{"formula": "Ba2SrRu3O9", "sg": "R-3m", "xc": "DFT (LDA)", "N(E) within ~0.4 eV of EF [states/eV per atom]": 0.597}
{"formula": "V6MoAl", "sg": "Pm-3", "xc": "rev-vdW-DF2", "N(E) within ~0.4 eV of EF [states/eV per atom]": 1.090}
{"formula": "CoCuIn2", "sg": "P6/mmm", "case": "neutral In-on-Co antisite, cell size N_atoms = 36", "xc": "DFT-PBEsol", "N(E) within ~0.4 eV of EF [states/eV per atom]": 0.644, "spin polarization ratio near the Fermi energy [%]": -42.87, "net magnetic moment of the simulation cell (spin only) [μ_B]": 5.906, "largest local spin magnetic moment μ_spin [μ_B]": 0.802}
{"formula": "Ge6Si5C3", "sg": "Cm", "case": "neutral vacant C site (next to 1 Ge and 3 Si), cell size N_atoms = 28", "xc": "GFN1-xTB (tight binding)", "N(E) within ~0.4 eV of EF [states/eV per atom]": 0.199}
{"formula": "Sr3MgP", "sg": "Pm-3m", "case": "Sb substitutional on P, 1-in-8 replacement", "xc": "DFT-PBEsol", "N(E) within ~0.4 eV of EF [states/eV per atom]": 0.913}
{"formula": "Y2CuAs2", "sg": "P63/mmc", "case": "La substitutional on Y, 1-in-12 replacement", "xc": "DFT-r2SCAN", "N(E) within ~0.4 eV of EF [states/eV per atom]": 0.306}
{"formula": "ZrMoS2Te2", "sg": "P3m1", "case": "neutral vacant Zr site, cell size N_atoms = 24", "xc": "rVV10", "N(E) within ~0.4 eV of EF [states/eV per atom]": 0.291}
{"formula": "Y2FePt3Ge4", "sg": "P-4m2", "xc": "GAM", "N(E) within ~0.4 eV of EF [states/eV per atom]": 0.557}